Simulation summary

SiGe(010) (P2₁/m), 3.9 Å slab, dangling bonds saturated with H by HISS => theoretical smallest direct gap 3.137 eV
RbGaF3 (P1), neutral Cu interstitial, 30-atom cell by PBEsol+D3 => net spin moment of the cell 1 μB, largest spin moment on one atom 0.173 μB
Pd₂Ni(001) (I4/mmm), d_slab = 10.9 Å by PBEsol+DMFT => largest lasting moment of a d shell in the paramagnet 0.723 μB, largest instantaneous moment of a d shell 1.059 μB, mass enhancement of the quasiparticles 2.146
Mg3HgSe4 (Pmn21), Cd substituting for Hg, 1 in 4 by PBEsol+D3(BJ) (remark: doubtful: it includes the strain energy of another functional's geometry) => substitution energy -0.69 eV
HfZr₃STe₇ (P3m1), lutetium-on-hafnium substitution, 1-in-4 replacement by HSE06+D3(BJ) => substitution energy -0.62 eV
Sn2HgBi2 (P4/mbm), (100) surface, 12.9 Å film by r2SCAN meta-GGA => surface energy 0.24 J/m2
Hf3Ru4Fe (P4/mmm), neutral Fe vacancy, 32-atom cell, from the pure elements by DFT (PBEsol) => formation energy 2.25 eV
Cd₄SSe₃ (P3m1), mercury-on-cadmium substitution (site 3 of 8), 1-in-24 replacement by MACE-MPA-0 (machine-learned potential) => substitution energy 0.87 eV
Sr2La2O5 (Cmce) by MACE-MPA-0 (machine-learned potential) => volume 16.2 Å³/atom
LaNi2In (Pmma), Cd substituting for In, 1 in 8 by r²SCAN+SOC => density of states within about 0.4 eV of the Fermi level 0.657 states/eV per atom
AsSeCl (P2₁/m) by GW (G₀W₀@PBEsol) => theoretical band gap 1.52 eV
Pb₃TiO₅ (P2₁), silver-on-lead substitution (site 2 of 3), 8.33% Ag doping by HSE06 hybrid DFT => lattice constant a 5.629 Å, lattice constant b 10.63 Å, lattice constant c 5.734 Å, mean distance from the doped site to its 4 nearest neighbours 2.164 Å, change in volume per atom 0.731 %
Fe₃Pd₂ (P4/mmm), platinum-on-palladium substitution (site 2 of 2), 25% Pt doping by HSE06 hybrid DFT => density of states within about 0.4 eV of the Fermi level 0.383 states/eV per atom, spin polarisation near the Fermi level -49.33 %, net spin moment of the cell 20.59 μB, largest spin moment on one atom 3.494 μB
Zr3Ti3Ge2P (P-62m) by r2SCAN meta-GGA => density of states within about 0.4 eV of the Fermi level 0.433 states/eV per atom
Sr₂PtNi₃Sb₄ (P-4m2), neutral antimony on the nickel site (5-fold site), cell size N_atoms = 30 by DFT (PBEsol) => density of states within about 0.4 eV of the Fermi level 0.456 states/eV per atom
MgZrIrIn (F-43m) by DFT-LDA => theoretical band gap 0.69 eV